Task: estimate the transition-state theory on r²SCAN+rVV10 (no better than guessing on published processes) result for the initial uptake of MoCl5 after the inhibitor butylphosphonic acid (100 Pa; a full layer wherever it stays) on clean Cu(111) vs. amorphous SiO₂ with 4.1 OH/nm² (precursor at 10 Pa) (remark: this method missed its lab check on sticking probabilities; first steps on ideal surfaces, not a film's selectivity; one patch of a glass that a learned potential made; the limits are for a further step that takes 1 s or no time; the slab has a lower form; this approach missed its lab check on selectivity; uptake on Cu(111) is rough; uptake on SiO2 is rough).
Answer: lower limit of log10 of the uptake rate on Cu(111) over that on SiO2 (250 °C) -23.8, lower limit of log10 of the uptake rate on Cu(111) over that on SiO2 (400 °C) -18.6, lower limit of log10 of the uptake rate on Cu(111) over that on SiO2 (550 °C) -15.1, upper limit of log10 of the uptake rate on Cu(111) over that on SiO2 (250 °C) -18.3, upper limit of log10 of the uptake rate on Cu(111) over that on SiO2 (400 °C) -14.2 and upper limit of log10 of the uptake rate on Cu(111) over that on SiO2 (550 °C) -11.6